| compound | symmetry | system | functional | remark | photon energy of vertical emission on hole capture at charge -1, if radiative [eV] | vertical photoionisation energy for hole release from charge state 0 [eV] |
|---|---|---|---|---|---|---|
| monoclinic hafnium oxide | P2_1/c | Pd-on-Hf substitution (Pd_Hf), net spin 0 μB at charge 0 and 1 μB at charge -1 | HSE06 | the host also self-traps holes; such energies were too low in their lab check | 1.15 | 3.58 |